Simulation summary

PBEsol predicts that Mn at infinite dilution in C40 TiSi$_2$ in #180 has an E$_{sol}$(Mn_Ti) of -1.10 eV, an enthalpy of solution of Mn substituting for Ti at the solubility limit of 0.34 eV and a Mn_Ti defect relaxation volume ΔV$_{rel}$ of -8.5 Å3.